Calculated properties

Interstitial B in monoclinic ZrO2 (space group P21/c) was studied in HSE06, where its nearest-neighbor B-O distance (charge state -3) equals 1.54 Å.